- LaGaAsF (P4/nmm): DFT-r2SCAN D(E) averaged from about 0.2 eV below to about 0.2 eV above EF 0.427 states/eV per atom
- Hf₂SnN (R3̄m): WC D(E) averaged from about 0.2 eV below to about 0.2 eV above EF 0.494 states/eV per atom, mean Fermi velocity ⟨vF⟩ 5.862 10⁵ m/s